Simulation summary

Task: estimate the transition-state theory on HSE06-D3(BJ)//r²SCAN+rVV10 result for the etch step (*Ge)SiCl3 + HCl(g) → *GeH + SiCl4(g) (HCl breaking the last Si-Ge back bond; once the site has reacted with 2 Cl2; Ge in place of two of the site's Si neighbours) on Si(100)-(2×1):Cl with one Cl on each dimer atom (A = 1.18 nm² per surface cell) (remark: r2SCAN+rVV10 missed its lab check on barriers; a higher saddle may lie on the way; a lower path may exist; includes the strain of a crowded layer; other bonds change too).
Answer: log10 of the reaction rate per free site (s⁻¹) from the gas at 1 Torr and 25 °C -7.8, log10 of the reaction rate per free site (s⁻¹) from the gas at 1 Torr and 250 °C -3.1 and log10 of the reaction rate per free site (s⁻¹) from the gas at 1 Torr and 600 °C -0.5